Simulation summary

neodymium gold zinc silicide Nd2AuZnSi2 (P-6m2); hybrid DFT (HSE06) (remark: doubtful: the run may have ended in a false, metastable or unconverged electronic or spin state); density of states within about 0.2 eV of the Fermi energy: 1.055 states/eV per atom; spin polarization near the Fermi level: 92.12 %; largest local magnetic moment (spin contribution): 3.560 μ_B
L10 AuCu (P4/mmm), -1% uniaxial strain along [110]; DFT-PBEsol; min. optical phonon freq. at Γ (imag. as negative): 139.8 cm⁻¹